Simulation summary

ordered Sn₀.₂Si₀.₃Ge₀.₅C (C2)
functional: MACE-MPA-0 (machine-learned potential)
speed of sound (longitudinal, polycrystalline): 7.630 km s⁻¹
transverse acoustic velocity vT in polycrystalline form: 4.373 km s⁻¹
θD from the mean sound velocity: 623.1 K

Al₂Ga₄As₃P₃ (P1)
functional: MACE-MPA-0 (machine-learned potential)
speed of sound (longitudinal, polycrystalline): 5.722 km s⁻¹
transverse acoustic velocity vT in polycrystalline form: 3.094 km s⁻¹
θD from the mean sound velocity: 365.5 K

GaBAl6P8 (P1)
functional: PET-OMat-S (machine-learned potential)
speed of sound (longitudinal, polycrystalline): 7.773 km s⁻¹
transverse acoustic velocity vT in polycrystalline form: 4.520 km s⁻¹
θD from the mean sound velocity: 554.1 K

RbCsTeBr₆ (F-43m)
functional: PBE
speed of sound (longitudinal, polycrystalline): 1.907 km s⁻¹
transverse acoustic velocity vT in polycrystalline form: 1.061 km s⁻¹
θD from the mean sound velocity: 103.6 K

purple plague (gold dialuminide) (Fm-3m)
functional: SevenNet-l3i5 (machine-learned potential)
speed of sound (longitudinal, polycrystalline): 4.179 km s⁻¹
transverse acoustic velocity vT in polycrystalline form: 1.674 km s⁻¹
θD from the mean sound velocity: 213.2 K
lab value: Debye temperature = 297 K (CaF2 type, calorimetric, from 1.4-4.2 K heat capacity, low-temperature calorimetry)

ordered In₀.₆Ga₀.₂Al₀.₂Sb (Pm)
functional: PET-OMAD-S (machine-learned potential)
speed of sound (longitudinal, polycrystalline): 3.762 km s⁻¹
transverse acoustic velocity vT in polycrystalline form: 2.060 km s⁻¹
θD from the mean sound velocity: 215.0 K

CoFeNbSi (F-43m)
functional: MACE-MPA-0 (machine-learned potential)
speed of sound (longitudinal, polycrystalline): 6.907 km s⁻¹
transverse acoustic velocity vT in polycrystalline form: 3.018 km s⁻¹
θD from the mean sound velocity: 441.4 K

Al₄RuNi₃ (Im-3m)
functional: PBEsol
speed of sound (longitudinal, polycrystalline): 6.644 km s⁻¹
transverse acoustic velocity vT in polycrystalline form: 3.464 km s⁻¹
θD from the mean sound velocity: 502.2 K

3C-SiC (F-43m)
functional: optB88-vdW
speed of sound (longitudinal, polycrystalline): 12.18 km s⁻¹
transverse acoustic velocity vT in polycrystalline form: 7.838 km s⁻¹
θD from the mean sound velocity: 1172 K
lab value: longitudinal speed of sound = 11.2 km/s (cubic), Debye temperature = 1200 K (3C, quoted as acoustic-phonon Debye temperature, approximate); SiC (P63mc): transverse speed of sound = 7.64 km/s (ceramic, pressureless sintered Enhanced Hexoloy, residual porosity, density 3.156 g/cm3, ultrasonic)

rock-salt barium monoselenide (Fm-3m)
functional: PBE
speed of sound (longitudinal, polycrystalline): 3.632 km s⁻¹
transverse acoustic velocity vT in polycrystalline form: 2.087 km s⁻¹
θD from the mean sound velocity: 207.2 K

Al₃Ga₃AsP₂Sb₃ (P31m)
functional: PBE
speed of sound (longitudinal, polycrystalline): 4.960 km s⁻¹
transverse acoustic velocity vT in polycrystalline form: 2.865 km s⁻¹
θD from the mean sound velocity: 321.4 K

zinc telluride (ZnTe) (F-43m)
functional: PBEsol+D3(BJ)-ATM
speed of sound (longitudinal, polycrystalline): 3.852 km s⁻¹
transverse acoustic velocity vT in polycrystalline form: 2.035 km s⁻¹
θD from the mean sound velocity: 225.8 K
lab value: longitudinal speed of sound = 3.8 km/s (298 K), Debye temperature = 223 K

InAlO₃ (R3c)
functional: LDA
speed of sound (longitudinal, polycrystalline): 7.309 km s⁻¹
transverse acoustic velocity vT in polycrystalline form: 4.135 km s⁻¹
θD from the mean sound velocity: 636.4 K

antiperovskite SnCa₃O (Pm-3m)
functional: LDA
remark: doubtful
speed of sound (longitudinal, polycrystalline): 5.841 km s⁻¹
transverse acoustic velocity vT in polycrystalline form: 3.651 km s⁻¹
θD from the mean sound velocity: 434.3 K

B1 zinc monoxide
functional: LDA
speed of sound (longitudinal, polycrystalline): 6.953 km s⁻¹
transverse acoustic velocity vT in polycrystalline form: 3.624 km s⁻¹
θD from the mean sound velocity: 572.5 K
lab value: ZnO (P63mc): transverse speed of sound = 2.945 km/s (300 K), Debye temperature = 419 K (298 K, from elastic constants, sound velocities); ZnO (zincite, P63mc): longitudinal speed of sound = 6.4 km/s

Ga₂In₃AlP₂Sb₄ (C2)
functional: PBEsol
speed of sound (longitudinal, polycrystalline): 4.203 km s⁻¹
transverse acoustic velocity vT in polycrystalline form: 2.327 km s⁻¹
θD from the mean sound velocity: 253.0 K

BiSrSbO₆ (P312)
functional: BLYP+D4
speed of sound (longitudinal, polycrystalline): 4.780 km s⁻¹
transverse acoustic velocity vT in polycrystalline form: 2.615 km s⁻¹
θD from the mean sound velocity: 348.7 K

GaAl₂In₃P₃As₃ (Cm)
functional: PBEsol
speed of sound (longitudinal, polycrystalline): 5.075 km s⁻¹
transverse acoustic velocity vT in polycrystalline form: 2.808 km s⁻¹
θD from the mean sound velocity: 322.6 K

Ge5C3 (P-43m)
functional: PBEsol
speed of sound (longitudinal, polycrystalline): 6.787 km s⁻¹
transverse acoustic velocity vT in polycrystalline form: 4.081 km s⁻¹
θD from the mean sound velocity: 552.2 K

Ga2Al2SbAs3 (Pm)
functional: PBE
speed of sound (longitudinal, polycrystalline): 4.926 km s⁻¹
transverse acoustic velocity vT in polycrystalline form: 2.871 km s⁻¹
θD from the mean sound velocity: 323.8 K

ordered Cs₀.₂₅Rb₀.₇₅Br₀.₅I₀.₅ (I4mm)
functional: PBEsol
speed of sound (longitudinal, polycrystalline): 2.433 km s⁻¹
transverse acoustic velocity vT in polycrystalline form: 1.360 km s⁻¹
θD from the mean sound velocity: 133.2 K

ordered In₀.₂Ga₀.₄Al₀.₄P (Pm)
functional: MACE-MPA-0+D3(BJ) (machine-learned potential)
speed of sound (longitudinal, polycrystalline): 6.233 km s⁻¹
transverse acoustic velocity vT in polycrystalline form: 3.321 km s⁻¹
θD from the mean sound velocity: 398.5 K

SnGe3F8 (C2)
functional: PBE
speed of sound (longitudinal, polycrystalline): 2.031 km s⁻¹
transverse acoustic velocity vT in polycrystalline form: 1.251 km s⁻¹
θD from the mean sound velocity: 154.2 K

GaAl3PSb3 (Cm)
functional: PBEsol
speed of sound (longitudinal, polycrystalline): 4.903 km s⁻¹
transverse acoustic velocity vT in polycrystalline form: 2.757 km s⁻¹
θD from the mean sound velocity: 305.6 K